Simulation summary

1. the aqueous cleavage of the Si-O bond of Si(OH)-O at a bridgehead of the cage Si(OSiH2O)3SiH (a cluster model of SiO2) by HF with H3O⁺, 3 further explicit waters, etchant at 1 mol/L, its parts already together, associative path: ωB97M-V/C-PCM//B3LYP-D4 (remark: this method missed its lab check) Gibbs energy of the reactant complex relative to the separated reactants (25 °C) 33.4 kJ/mol, Gibbs energy of the first transition state relative to the separated reactants (Si-F forms and H transfer, 25 °C) 81.8 kJ/mol, Gibbs energy of the intermediate relative to the separated reactants (adduct, 25 °C) 67.4 kJ/mol, Gibbs energy of the second transition state relative to the separated reactants (Si-O breaks and H transfer, 25 °C) 66.1 kJ/mol, Gibbs energy of the product complex relative to the separated reactants (25 °C) 4.1 kJ/mol